r²SCAN predicts that CuIn5S8 thiospinel has a first moment of the normalized copper partial phonon density of states of 97 cm-1, a first moment of the normalized indium partial phonon density of states of 119 cm-1 and a first moment of the normalized sulfur partial phonon density of states of 245 cm-1.